Compound  System  Method  Remark  Result
decomposition of surface-bound H2O to surface-bound OH and H on Mo(110) with 8.0 coadsorbed O atoms per nm²  A = 1.12 nm²  rev-vdW-DF2  not checked against measurements  energy of reaction with all species adsorbed separately -0.85 eV
splitting of IrH(PF3)2* into co-products IrH(PF3)* and PF3* on the (111) face of iridium  -  r²SCAN+rVV10//rev-vdW-DF2  this method puts whole depositions too far uphill  energy of reaction with all species adsorbed separately -0.16 eV
a-Si3N4 slab terminated by NH2 (4.3 nm⁻²) and NH (4.3 nm⁻²)  reaction N-H* + Hf(OtBu)4 → N-Hf(OtBu)3* + tBuOH (Hf(OtBu)4 = tetrakis(tert-butoxo)hafnium) at a full inhibitor layer of acetic acid (bound by AcOH + NH2* → C2H3O2* + NH3; 4.3 per nm²), supercell area of 1.16 nm²  optB88-vdW//r²SCAN+rVV10  not checked against measurements; its edge-sharing tetrahedra may be unusually reactive; one patch of a glass that a learned potential made; the slab has a lower form  reaction energy from the separated reactants to the separated products 0.98 eV
loss of one H atom from adsorbed CH2CH to the Ru(0001) surface, leaving CH2C* and H*  -  rev-vdW-DF2  not checked against measurements  energy of reaction with all species adsorbed separately -0.52 eV
the reaction CH3NH* → CH3* + NH* on Ni/Si-terminated NiSi(010) (axes b < a < c)  -  rev-vdW-DF2  not checked against measurements  energy of reaction with all species adsorbed separately -0.83 eV
reaction SiO* → O* + Si* on Si-terminated hexagonal MoSi2(10-11)  -  optB88-vdW//rev-vdW-DF2  not checked against measurements  energy of reaction with all species adsorbed separately -0.16 eV
the reaction Mo(NH2)(CO)2* → Mo(CO)2* + NH2* on Mo/N-terminated β-Mo2N(001)  -  r²SCAN+rVV10//rev-vdW-DF2  this method puts whole depositions too far uphill; the surface itself rearranges  energy of reaction with all species adsorbed separately 0.34 eV
amorphous SiO2 with 4.1 OH per nm²  reaction O-H* + HfCp(NMe2)3 → O-Hf(C5H5)(NMe2)2* + HNMe2 (HfCp(NMe2)3 = (cyclopentadienyl)tris(dimethylamido)hafnium) at a full inhibitor layer of bis(dimethylamino)dimethylsilane (bound by SiMe2(NMe2)2 + H* → SiC4H12N* + C2H7N; 2.1 per nm²), 1.45 nm² cell  optB88-vdW//r²SCAN+rVV10  not checked against measurements; includes a rearrangement of the surface; one patch of a glass that a learned potential made; the slab has a lower form  E(adsorbed products) − E(separated reactants) -1.10 eV; reaction energy from the separated reactants to the separated products -0.66 eV
W(110) with 3.5 Br per nm² on its terrace  etch step *WBr + *Br → WBr2(g) (the W is an adatom, and takes Br from the terrace), 1.13 nm² cell  RPBE//r²SCAN+rVV10  not checked against measurements; its electronic state is in doubt; the open-shell product is less sure  ΔE_rxn (to separated products) 5.52 eV
splitting of cyclo[CH(O)CH2CH2CHCHCH] into cyclohexa-1,3-diene and atomic oxygen on rhodium (111) (all species adsorbed)  chd: 1,3-cyclohexadiene  optB88-vdW//rev-vdW-DF2  not checked against measurements  energy of reaction with all species adsorbed separately -0.45 eV
bare Ge(100), with buckled dimers (p(2×2))  reaction HfCl3* → HfCl2* + Cl* (further dissociation; following HfCl4 → HfCl3* + Cl*; the grafted Hf is bonded to two Ge of the surface), 1.28 nm² cell  RPBE//r²SCAN+rVV10  not checked against measurements; other bonds change too  reaction energy 0.32 eV
amorphous Ta2O5 surface bearing 4.7 OH groups per nm²  reaction O-H* + Hf(NMe2)4 → O-Hf(NMe2)3* + HNMe2 (Hf(NMe2)4 = tetrakis(dimethylamido)hafnium) at a full inhibitor layer of acetylacetone (enol) (bound by Hacac + OH* → C5H7O2* + H2O; 3.1 per nm²), supercell area of 1.27 nm²  HSE06-D3(BJ)//r²SCAN+rVV10  not checked against measurements; one patch of a glass that a learned potential made; the slab has a lower form  E(adsorbed products) − E(separated reactants) -1.14 eV
otherwise H-passivated Si(001)-2×1 surface  reaction PH2* + H* → PH* + H2(g) (elimination from an adsorbed fragment; the group's H leaves with the other site's H, and its P atom bonds to that site) at the two atoms of one dimer (Si-PH2 and Si-H), surface supercell of 2.36 nm²  HSE06-D3(BJ)//r²SCAN+rVV10 with a CCSD(T) cluster correction  not checked against measurements  reaction energy with products at infinite separation 1.24 eV; pre-desorption reaction energy (to adsorbed products) 1.17 eV; desorption energy of the volatile product 0.07 eV
CCHCHCHC + O → CCHCCHC + OH reaction with all species adsorbed on Co(0001)  -  r²SCAN+rVV10//rev-vdW-DF2  not checked against measurements; its magnetic state may differ from rev-vdW-DF2's  energy of reaction with all species adsorbed separately 0.85 eV
dissociation of adsorbed CH3CHNCH3 into adsorbed CH3CNCH3 and an adsorbed H atom on Si-terminated MnP-type RhSi(011) (axes b < a < c)  -  r²SCAN+rVV10//rev-vdW-DF2  not checked against measurements  energy of reaction with all species adsorbed separately -0.04 eV
loss of one H atom from adsorbed Ti(NH)Br to the N/Ti-terminated TiN(100) surface, leaving TiNBr* and H*  -  RPBE//rev-vdW-DF2  this method puts whole depositions too far uphill  energy of reaction with all species adsorbed separately 0.86 eV
amorphous Si28B6P4O75 (BPSG, 3 B : 2 P : 14 Si)  reaction P-O + H2 → P-H + H-O of one molecule with one P-O bond, attack on P in one PO4 unit, breaking a representative 1.56 Å bond to the O that bridges 1 P and 1 Si at 147°  PBE0-D3(BJ) on r²SCAN+rVV10 geometries  the same calculation in r2SCAN+rVV10 missed its lab check on reaction energies; the glass is a bond-switching model  ΔE_r with respect to the isolated gas molecule and the empty glass host (exothermic if < 0) 0.10 eV
hydroxylated m-ZrO2(-111) surface (4.5 bridging OH/nm²)  reaction C4H10O3P* + H2O → BuPO3H2 + OH* at a full inhibitor layer of butylphosphonic acid (bound by BuPO3H2 + OH* → PC4H10O3* + H2O; 4.5 per nm²), supercell area of 1.33 nm²  ωB97M-V//r²SCAN+rVV10  r2SCAN+rVV10 missed its lab check on layers' densities and losses; other bonds change too; the reference surface relaxed to a lower form  reaction energy from the separated reactants to the separated products 2.06 eV; ΔE_des (gaseous product) 1.62 eV
Si–H bond scission (SiH* → H* + Si*) on Si-terminated C54-TiSi2(111)  -  rev-vdW-DF2  not checked against measurements; the surface itself rearranges  energy of reaction with all species adsorbed separately -0.05 eV
Al(CH3)2ClI(ads) → Al(CH3)ClI(ads) + CH3(ads) on mixed-terminated (Al/Sc) Al3Sc(111)  -  rev-vdW-DF2  this method puts whole depositions too far uphill  energy of reaction with all species adsorbed separately -0.39 eV
organosilicate glass (SiCOH) with one methyl group to three Si (modelled as Si30C10O55H30)  reaction Si-CH3 + H2O → Si-OH + CH4 of one molecule with one Si-CH3 bond, at one 1.83 Å bond picked as typical, with the attacked Si bonded to 3 O and 1 C, and the leaving C to 3 H and 1 Si at angles of 110°, 111° and 111° to the bond  PBE0-D3(BJ) on r²SCAN+rVV10 geometries  the same calculation in r2SCAN+rVV10 missed its lab check on reaction energies; the glass is a bond-switching model  net reaction energy (zero at infinitely separated molecule and glass, byproduct evolved as free gas, exothermic negative) -1.04 eV
amorphous WO3 with 4.1 OH per nm² (a model of tungsten's native oxide)  reaction O-H* + MoO2Cl2 → O-MoO2Cl* + HCl, 1.46 nm² cell  optB88-vdW//r²SCAN+rVV10  not checked against measurements; one patch of a glass that a learned potential made  net reaction energy with reactants and products at infinite separation and the surface annealed -0.15 eV
amorphous MoO3, OH coverage 4.1 nm⁻² (native MoOx model)  reaction O-H* + MoO2Cl2 → O-MoOCl2(OH)*, supercell area of 1.46 nm²  ωB97M-V//r²SCAN+rVV10  not checked against measurements; one patch of a glass that a learned potential made  adsorbed-product state energy with respect to the isolated reactants (with annealing of the surface) 0.08 eV
the reaction CH3NCH* → CH2NCH* + H* on Si-terminated TaSi2(10-12)  -  optB88-vdW//rev-vdW-DF2  not checked against measurements; the surface itself rearranges  energy of reaction with all species adsorbed separately -0.05 eV
the reaction Al(CH3CH(CH2)CH3)(Cp)* → Al(CH3CH(CH2)CH3)* + (Cp)* on Al-terminated Al3Ta(110)  -  optB88-vdW//rev-vdW-DF2  this method puts whole depositions too far uphill  energy of reaction with all species adsorbed separately 0.07 eV
hydrogenated a-SiC containing 42 atom % H (Si40C44H60 supercell)  reaction Si-C + H2 → Si-H + H-C of one molecule with one Si-C bond, attack at Si in 4-fold C coordination, breaking a typical 1.88 Å bond to C, which has 2 H and 2 Si nearest neighbors and bond angles of 107°, 108° and 111° with that bond  PBE0-D3(BJ) on r²SCAN+rVV10 geometries  the same calculation in r2SCAN+rVV10 missed its lab check on reaction energies; the glass is a bond-switching model  ΔE_r with respect to the isolated gas molecule and the empty glass host (exothermic if < 0) 0.94 eV
reaction Mo((CH3)3CN)2* → Mo((CH3)3CN)* + (CH3)3CN* on Si-terminated Mo3Si(110)  -  r²SCAN+rVV10//rev-vdW-DF2  this method puts whole depositions too far uphill  energy of reaction with all species adsorbed separately 0.23 eV
reaction ZrCl* + H* → Zr* + HCl* on Si-terminated ZrSi2(021) (axes c < a < b)  -  r²SCAN+rVV10//rev-vdW-DF2  this method puts whole depositions too far uphill  energy of reaction with all species adsorbed separately 2.85 eV
Si0.5Ge0.5(100)-(2×1) surface, each dimer atom capped by one F  etch step (*Ge)(*GeF)(*Si)SiF + F2(g) → (*Ge)(*Si)SiF2 + *GeF2 (F2 breaking the Si-Ge dimer bond), 1.22 nm² cell, Si site starting with bonds of 1.59 Å to F, 2.36 Å to another Si, and 2.39 and 2.47 Å to Ge  RPBE//r²SCAN+rVV10  not checked against measurements; one random arrangement of the alloy  reaction energy from the separated reactants to the product -6.59 eV
reaction Ta(N(CH3)2)2(NH3)* → Ta(N(CH3)2)2(NH2)* + H* on N-terminated ε-TaN(10-11)  -  rev-vdW-DF2  this method puts whole depositions too far uphill  energy of reaction with all species adsorbed separately -1.19 eV
amorphous Al2O3 surface bearing 7.2 OH groups per nm²  reaction [C5H7O2]* + Hf(NMe2)4 → NMe2* + [C5H7O2]Hf(NMe2)3* (Hf(NMe2)4 = tetrakis(dimethylamido)hafnium) at a full inhibitor layer of acetylacetone (enol) (bound by Hacac + OH* → C5H7O2* + H2O; 3.6 per nm²), less one molecule per cell,, supercell area of 1.11 nm²  rev-vdW-DF2//r²SCAN+rVV10  not checked against measurements; one patch of a glass that a learned potential made; the slab has a lower form  E(adsorbed products) − E(separated reactants) 0.58 eV
CH3NH2(ads) → CH3(ads) + NH2(ads) on mixed-terminated (Al/Co) CoAl(110)  -  r²SCAN+rVV10//rev-vdW-DF2  not checked against measurements; the slab's lower magnetic state isn't used  energy of reaction with all species adsorbed separately -0.56 eV